crystal; space group; system; functional; remark; result
Ti3ZrO8; P-4m2; neutral Ti vacancy (site 2 of 2), 48-atom cell, from the pure elements; DFT (r2SCAN); -; formation energy 16.78 eV
SnInYBr6(11-20) surface; P312; 3.7 Å film; DFT (PBEsol); -; computed band gap 2.44 eV
InCu5; P-62m; Sn substitutional on In, 1 in 6; DFT (PBEsol); -; density of states within about 0.4 eV of the Fermi level 0.299 states/eV per atom
YMnFeSi2; I-4m2; (100) surface, 5.8 Å film; DFT-LDA; -; work function 3.87 eV
Ti2Se3(010) surface; P21/m; 8.8 Å film; DFT-LDA; doubtful: it includes the strain energy of another functional's geometry; surface energy 0.89 J/m²
Sn4IrNi3La2; C222; Pb substitutional on Sn (site 2 of 3), 1 in 12; DFT (PBEsol); -; density of states within about 0.4 eV of the Fermi level 0.668 states/eV per atom
VBaS2O8; R-3; neutral O vacancy (3-fold site), 36-atom cell; hybrid DFT (HSE06); -; "mean outward shift of the defect site's first shell of neighbours -0.320 Å; largest shift of a host atom 0.684 Å"
CrMoTa2N4; P-6m2; -; DFT (r2SCAN); -; "lattice constant a 2.843 Å; lattice constant c 11.30 Å"
CuAl7; P4/mmm; Au substituting for Cu, 1 in 4; r2SCAN+rVV10; doubtful; density of states within about 0.4 eV of the Fermi level 0.327 states/eV per atom
GaNi3Pt4(100) surface; I4/mmm; 7.7 Å film; DFT (r2SCAN); doubtful; work function 5.00 eV
Na3Ba3PBi2; P-62m; -; DFT (PBEsol); -; lowest optical phonon at the zone centre (negative if imaginary) 64.19 cm⁻¹
CoV8; I4/mmm; neutral vanadium vacancy (next to 1 Co and 13 V), 27-atom cell; DFT (r2SCAN); -; largest shift of a host atom 0.114 Å
Ni2V4P3; Amm2; -; HISS; -; computed band gap 0.00 eV
Nb2Ti3HfN6; P4/mmm; Zr substitutional on Hf, 1 in 4; hybrid DFT (HSE06); doubtful: it includes the strain energy of another functional's geometry; substitution energy -0.02 eV
Zn2AuLaSi; C2; -; SOGGA11; -; density of states within about 0.4 eV of the Fermi level 0.379 states/eV per atom
Pt5S2Se6Te2; Cm; -; DFT-LDA; -; density of states within about 0.4 eV of the Fermi level 0.281 states/eV per atom